Computed values

According to DFT-HSE06, TiZr3Pb4O12 in Pm, no. 6 has a formation energy of -2.49 eV/atom.

At the DFT-r2SCAN level, Al4Ge3O12 in C2/c shows a formation energy of -2.57 eV/atom.

At the DFT-r2SCAN level, Mn2NiAl in F-43m shows a formation energy of -0.31 eV/atom.

At the DFT-r2SCAN level, MnAlSi in Fdd2 shows a formation energy of -0.23 eV/atom.

At the r2SCAN+rVV10 level, In4Zn5As4Te5 in Imm2, no. 44 shows a formation energy of -0.45 eV/atom.

At the HSE06+D3 level, Sn3Ca2SrTe6 in P-3m1, no. 164 shows a formation energy of -1.07 eV/atom.

According to DFT-r2SCAN, TmNaRb2F6 in I4/m, no. 87 has a formation energy of -3.63 eV/atom.

According to r2SCAN+rVV10, Bi3Sr7LiTe3 in R3, no. 146 has a formation energy of -1.42 eV/atom.

At the DFT-r2SCAN level, FeCu2S3 in Pnma, no. 62 shows a formation energy of -0.40 eV/atom.

At the DFT-r2SCAN level, Zr12Si8SeS3 in Pmm2 shows a formation energy of -1.21 eV/atom.

According to DFT-r2SCAN, Al3CoTi2 in P4/mmm, no. 123 has a formation energy of -0.47 eV/atom.

At the DFT-r2SCAN level, In2W15Ta2Sb in Amm2, no. 38 shows a formation energy of 0.03 eV/atom.